First-principles data

| Formula | Symmetry | System | Functional | Remark | Result |
|---|---|---|---|---|---|
| monoclinic (P21/c) HfO2 with La on 6.25% of the cation sites and compensating vacancies on 1.56% of the O sites | - | clamped to the polar phase's (001) plane at +3% biaxial strain, in its own lowest orientation, one quasi-random Hf30La2O63 cell | r²SCAN+rVV10 | not checked against measurements | minimum pseudocubic lattice parameter 5.105 Å; b_pc (a_pc ≤ b_pc ≤ c_pc) 5.195 Å; largest of the three pseudocubic cell lengths 5.421 Å |
| adlayer of NiCp on Ni/Si-terminated NiSi(010) (axes b < a < c) | - | periodic surface cell of 1.16 square nanometres | rev-vdW-DF2 | not checked against measurements; a forced packing, past saturation | mean energy of formation per adsorbate from Ni(s), CH4(g) and H2(g) at 4.3 per nm² 5.19 eV |
| reaction cyclo[C(C(C)(CH2))CHCHC(CO)CHCH]* → cyclo[C(CC)CHCHC(CO)CHCH]* + CH2* on Ru(10-11) | - | - | optB88-vdW//rev-vdW-DF2 | the same calculation in rev-vdW-DF2 missed its lab check | activation energy (E_a) relative to the adsorbed reactant state 1.06 eV |
| Si(111), with one H on each top Si atom | - | etch step (*Si)3SiCl + Cl2(g) → (*Si)2SiCl2 + *SiCl (Cl2 breaking the Si-Si back bond), 1.15 nm² cell | transition-state theory on RPBE//r²SCAN+rVV10 | r2SCAN+rVV10 missed its lab check on barriers; a lower path may exist | log10 of the rate per vacant site in s⁻¹ for barrier crossing from the gas phase, 1 Torr and 25 °C -19.5; log10 of the rate per vacant site in s⁻¹ for barrier crossing from the gas phase, 1 Torr and 250 °C -10.1; log10 of the rate per vacant site in s⁻¹ for barrier crossing from the gas phase, 1 Torr and 600 °C -4.9 |
| bare Si(001)-(2×1) surface, biaxial strain +1.5% | - | reaction Bi (adatom) + Si (top layer) → Bi (top layer) + Si (adatom) (incorporation of an adatom), 2.44 nm² simulation cell | HSE06-D3(BJ)//r²SCAN+rVV10 | not checked against measurements; includes a change in the dimers' buckling and spins; includes a rearrangement of the surface | energy change on incorporation (negative if favorable) -0.13 eV |
| cyclo[C(CHCH2)CHCHCHCH] adsorbed on Ir(111) | - | - | r²SCAN+rVV10//rev-vdW-DF2 | the same calculation in rev-vdW-DF2 missed its lab check | formation energy referenced to gas-phase CH4 and H2 5.54 eV |
| 4H-SiC | - | migration of the O interstitial, path: the lowest for long-range travel within one plane, charge 0 | DFT (r2SCAN) | a rival form or path lies close; not checked against measurements | lowest principal value of the elastic dipole difference, saddle point minus orientation-averaged ground state (positive = expansive) -24.6 eV; middle eigenvalue of ΔP = P_saddle − ⟨P_ground state⟩, with ⟨ ⟩ the average over orientations (positive for lattice expansion) 11.6 eV; maximum eigenvalue of the elastic dipole difference P_saddle − ⟨P_gs⟩, with ⟨ ⟩ the average over orientations (positive = expansive) 15.7 eV |
| gas-phase reaction Ga(OtBu)3 + NH3 → Ga(NH2)(OtBu)2 + tBuOH | - | - | PBE0-D3(BJ) | not checked against measurements | enthalpy of reaction at 298 K 24.1 kJ/mol; entropy of reaction at 298 K and 1 bar 55 J/(mol K) |
| AlN(10-10), with one NH2 on each top Al and one H on each top N | - | C atom (in C9H24HfN3; bonded to 3 H and N; one of 3 alike) of the adsorbed product of the step N-H* + Hf(NEtMe)4 → N-Hf(NEtMe)3* + HNEtMe, coverage 1.08 per nm² | PBEsol ΔSCF on r²SCAN+rVV10 geometries | its lab check passed, but had no case like this; the product may have lower forms | C 1s XPS peak position on a binding-energy scale zeroed at the adsorbate-free surface's vacuum level and calibrated with one measured line 289.19 eV |
| substitutional La on the Zr site in the TiN(111)/orthorhombic Hf0.5Zr0.5O2/TiN(111) stack with 5.6 extra O atoms per nm² | - | 7-fold O-coordinated site in o-Hf0.5Zr0.5O2, 5.2 Å from the outer electrode plane at interface 1, 6.3×10¹³ cm⁻² | LAK | one site in one model | Bader electron transfer from the defect to the electrode -0.42; q_B(La), the net Bader charge 2.11 e |
| amorphous HfO2 surface with an OH density of 6.7 nm⁻² | - | reaction Hf(NMe2)4 → HfC8H24N4(H)* (in which the surface's O-H bond parts, with what it took from the surface in brackets; Hf(NMe2)4 = tetrakis(dimethylamido)hafnium) at a full inhibitor layer of trimethoxy(propyl)silane (bound by Si(nPr)(OMe)3 + H* → SiC5H13O2* + CH4O; 2.5 per nm²), 1.19 nm² surface unit cell, gas-phase pressure of 10 Pa | transition-state theory on rev-vdW-DF2//r²SCAN+rVV10 | not checked against measurements; an unconfirmed saddle; one patch of a glass that a learned potential made; the product can fall back, so it assumes a further step that takes 1 s; with estimated vibrations | common logarithm of the net per-site reaction rate in s⁻¹ at 150 °C, competition from other reactions ignored -25.3; common logarithm of the net per-site reaction rate in s⁻¹ at 250 °C, competition from other reactions ignored -24.4; common logarithm of the net per-site reaction rate in s⁻¹ at 350 °C, competition from other reactions ignored -23.8 |
| alpha-quartz SiO2 | P3221, No. 154 | Ir in an interstitial position, μ_tot(q = -1) = 0 μB, μ_tot(q = -2) = 1 μB, q = -2 in a metastable atomic configuration | HISS | one vibration describes it poorly; such barriers missed their lab check, and real ones can be far lower | classical barrier for electron capture at charge state -1 (configuration-coordinate diagram) 0.82 eV |